RPBE predicts that a 6-atom In cluster on Ru(0001), with a full layer of H in fcc hollows (unreacted with the surface) (remark: the same calculation in r2SCAN+rVV10 missed its lab check; a larger cell may hold a lower, longer shape) has an energy of the heaped or upright form less the flat-lying form of 0.19 eV. rev-vdW-DF2 gives a 2-atom W cluster on fluorinated α-Al2O3(0001), with 15.3 bridging F per nm² (unreacted with the surface) (remark: the same calculation in r2SCAN+rVV10 missed its lab check; the flat form isn't level) an energy of the heaped or upright form less the flat-lying form of 0.01 eV. r²SCAN+rVV10 predicts that Ta_2/α-cristobalite SiO₂(101), F coverage 4.9 per nm² (without surface reaction) (remark: this method missed its lab check; an atom lies within the surface; rests on an intact structure that is metastable against reacting with the surface) has an energy of the heaped or upright form less the flat-lying form of 1.37 eV. r²SCAN+rVV10 gives Cu_3/Si(100)-(2×1) with each dimer capped by one OH and one H, all OH groups lying along one side of the row (without surface reaction) (remark: this method missed its lab check; an atom lies within the surface; rests on an intact structure that is metastable against reacting with the surface; the flat form isn't level) an energy of the heaped or upright form less the flat-lying form of 0.14 eV. PBEsol predicts that a 2-atom W cluster on bare α-MoO3(010) (unreacted with the surface) (remark: the same calculation in r2SCAN+rVV10 missed its lab check; a much lower form may have been missed) has an energy of the heaped or upright form less the flat-lying form of 4.43 eV. rev-vdW-DF2 predicts that a 3-atom titanium nucleus on the graphene surface (without surface reaction) (remark: the same calculation in r2SCAN+rVV10 missed its lab check) has an energy of the heaped or upright form less the flat-lying form of 0.86 eV. r²SCAN+rVV10 predicts that a 4-atom Fe cluster on the bare TiN(100) surface (without surface reaction) (remark: this method missed its lab check; the heaped form may be barely stable, or a saddle; its magnetic state differs between methods) has an energy of the heaped or upright form less the flat-lying form of 1.33 eV. RPBE gives Ni_4 adsorbed on pristine β-Mo₂N(001) (without surface reaction) (remark: the same calculation in r2SCAN+rVV10 missed its lab check) an energy of the heaped or upright form less the flat-lying form of 1.15 eV. HSE06+D3(BJ)//r²SCAN+rVV10 gives Pt_6 cluster on monolayer WSe₂ (without surface reaction) (remark: the same calculation in r2SCAN+rVV10 missed its lab check; the program warned about an electronic state) an energy of the heaped or upright form less the flat-lying form of -1.20 eV. rev-vdW-DF2 predicts that a 5-atom Ru cluster on the bare GaN(10-10) surface (without surface reaction) (remark: the same calculation in r2SCAN+rVV10 missed its lab check; a larger cell may hold a lower, longer shape) has an energy of the heaped or upright form less the flat-lying form of 0.89 eV. rev-vdW-DF2 predicts that Nb_3 cluster on monolayer MoS₂ (without surface reaction) (remark: the same calculation in r2SCAN+rVV10 missed its lab check; rests on an intact structure that is metastable against reacting with the surface) has an energy of the heaped or upright form less the flat-lying form of 1.67 eV. r²SCAN+rVV10 gives a cluster of 6 Ag atoms on the clean (100) surface of distorted cubic TaN (without surface reaction) (remark: this method missed its lab check; the slab's magnetism may be an artefact; a soft, vacancy-free slab, unlike the real crystal) an energy of the heaped or upright form less the flat-lying form of 0.53 eV. r²SCAN+rVV10 predicts that a 5-atom Pt cluster on bare tetragonal W2N(001), of the β-Mo2N type (unreacted with the surface) (remark: this method missed its lab check; rests on an intact structure that is metastable against reacting with the surface; the program warned about an electronic state; the slab's magnetism may be an artefact; the surface is metastable, as it has a lower form) has an energy of the heaped or upright form less the flat-lying form of 2.66 eV. PBEsol predicts that a 3-atom Au cluster on Cu(111) (unreacted with the surface) (remark: the same calculation in r2SCAN+rVV10 missed its lab check) has an energy of the heaped or upright form less the flat-lying form of 1.05 eV. PBEsol predicts that Ni_4 adsorbed on pristine β-Si₃N₄(0001) (without surface reaction) (remark: the same calculation in r2SCAN+rVV10 missed its lab check; an atom lies within the surface; the surface is metastable, as it has a lower form) has an energy of the heaped or upright form less the flat-lying form of 1.07 eV. rev-vdW-DF2 gives a 6-atom Ru cluster on monolayer MoSe2 (unreacted with the surface) (remark: the same calculation in r2SCAN+rVV10 missed its lab check; its magnetic state differs between methods) an energy of the heaped or upright form less the flat-lying form of -1.61 eV. rev-vdW-DF2 gives a cluster of 6 Au atoms on the bare monoclinic HfO₂(-111) surface (without surface reaction) (remark: the same calculation in r2SCAN+rVV10 missed its lab check; rests on an intact structure that is metastable against reacting with the surface; the flat form isn't level) an energy of the heaped or upright form less the flat-lying form of -0.26 eV.